Computed values

non-crystalline Ga-Zn oxide of metal composition Ga:Zn = 1:2, O atom (bonded to 1 Ga and 2 Zn; 3.15 Å from the defect) at interstitial H (charge -1; as a hydroxyl; nearest metals Ga at 2.5 Å, Zn at 2.6 Å, Zn at 2.7 Å, Zn at 2.8 Å and Ga at 2.8 Å) by LAK on r2SCAN geometries (remark: such values missed their lab check; a learned potential made the glass; metals trap two of the electrons, and in HSE06 such forms are almost never as stable as charge +1) → nuclear quadrupole coupling constant C_Q of ¹⁷O 3.82 MHz
amorphous phase of In-Ga-Zn-O with 3:2:1 cation stoichiometry, O atom (bonded to 3 In and 1 Ga; 3.94 Å from the defect) at interstitial H (charge -1; as a hydroxyl; nearest metals Ga at 2.4 Å, In at 2.8 Å, Zn at 2.9 Å, Zn at 3.0 Å and Ga at 3.6 Å) by r²SCAN (remark: such values missed their lab check; a learned potential made the glass; it may ionize in a larger cell; metals trap two of the electrons, and in HSE06 such forms are almost never as stable as charge +1; includes a lasting rearrangement of the glass) → nuclear quadrupole coupling constant C_Q of ¹⁷O -2.17 MHz, quadrupolar asymmetry 0.19
near-interface oxygen vacancy in a-La2O3/a-HfO2, 0.5 Å into the amorphous La2O3 from interface 1, total charge +2, reaction: among the atoms of H in the O vacancy + H on a nearby anion, a step that breaks La-O, La-O, La-O, La-O, La-H, Hf-O, Hf-H and O-H and forms La-H, La-O, La-O, La-O, La-H, La-H, O-H, Hf-O and Hf-H by r2SCAN + harmonic transition-state theory (remark: one path at one site in one model; a more direct path may be much lower; may include a change elsewhere in the stack; the reactants have a lower arrangement; only H's modes are counted; no tunnelling; not checked against measurements) → kH/kD for the forward reaction at 125 °C 2.6, kH/kD for the forward reaction at 400 °C 1.9
CH2 on Ru(10-15) with 7.4 preadsorbed CH3 per nm², supercell area of 1.35 nm² by rev-vdW-DF2 → shortest C-Ru distance (adsorbate C, surface Ru) 2.06 Å, shortest H-Ru distance (adsorbate H, surface Ru) 1.90 Å, longest carbon-hydrogen bond length in the adsorbate 1.19 Å
reaction Hf(cyclo[C(CH2)CHCHCHCH])* → Hf* + cyclo[C(CH2)CHCHCHCH]* on Hf/N-terminated HfN(100) by rev-vdW-DF2 (remark: this method puts whole depositions too far uphill) → surface reaction energy ΔE, each adsorbate in its own cell 1.19 eV
RuF5* + AlCl3* -> AlCl3F* + RuF4* on Al/Ru-terminated RuAl (110) by rev-vdW-DF2 (remark: this method puts whole depositions too far uphill) → surface reaction energy ΔE, each adsorbate in its own cell -1.27 eV
hydroxylated rutile SnO2(110) with 4.7 terminal OH and 4.7 bridging OH per nm², reaction O-H* + WF6 → O-WF5* + HF (first ligand exchange), 1.29 nm² supercell by transition-state theory on RPBE//r2SCAN+rVV10 (remark: r2SCAN+rVV10 missed its lab check on barriers; sensitive to the slab's thickness; this method's largest rise lies between other states) → decadic logarithm of the rate per available site in 1/s, from the gas phase over the barrier, at 1 Torr and 100 °C -9.1, decadic logarithm of the rate per available site in 1/s, from the gas phase over the barrier, at 1 Torr and 200 °C -7.0, decadic logarithm of the rate per available site in 1/s, from the gas phase over the barrier, at 1 Torr and 300 °C -5.6, decadic logarithm of the rate per available site in 1/s, from the gas phase over the barrier, at 1 Torr and 400 °C -4.6
bare wurtzite ZnO(10-10) surface, surface Zn atom (bonded to 3 O, and to N of the adsorbate; 0.3 Å above the adsorbate-free surface's top heavy atom) beside the adsorbed product of the step SiH3* → SiH2* + H* (earlier: SiH3(NiPr2) dissociates at its bond to NiPr2), at a coverage of 0.75/nm² by HSE06 ΔSCF on r2SCAN+rVV10 geometries (remark: its lab check passed, but had no case like this; the product may have lower forms) → zinc 2p3/2 core-electron binding energy shift (ΔCEBE) from the same level in the substrate 0.84 eV
NiCl2(10-14) carrying one additional NiCl2 formula unit, reaction NiBr* + Cl* + HBr(g) → NiBr2* + HCl(g) at the added Ni atom (originally bonded to 4 Cl), 1.44 nm² supercell by rev-vdW-DF2//r2SCAN+rVV10 (remark: not checked against measurements; its electronic state is in doubt) → ligand-uptake reaction energy -0.08 eV
Ga vacancy near the interface between Al2O3 and In0.5Ga0.5As(110), depth 5.0 Å into In0.5Ga0.5As from interface 1 (top In0.5Ga0.5As(110)/Al2O3 interface), bonded to 4 As by TASK (remark: one site in one model; a metastable level in HSE06; not converged with the cell's size; the same calculation in HSE06 missed its lab check) → defect transition level (-1/-2) above EV of In0.5Ga0.5As 0.03 eV
amorphous SiO2 with 4.1 F per nm², C atom (bonded to 3 H and Al; one of 2 alike) of intact adsorbed AlMe2Cl, coverage 0.69 per nm² by PBEsol ΔSCF on r2SCAN+rVV10 geometries (remark: its lab check passed, but had no case like this; one small patch, and a learned potential made the glass; the surface is metastable, as it has a lower form; at best metastable, as a reacted form is lower) → EB(C 1s) (adsorbate-free surface E_vac = 0, calibrated to one experimental line) 289.07 eV
cubic rocksalt (B1) GaN with lithium and titanium substituting 2.08% and 4.17% of the cations, respectively, fully relaxed Ga45Ti2LiN48 supercell, one special quasi-random structure by r2SCAN+rVV10 → effective CN of N 5.9, average length of bonds to N 2.104 Å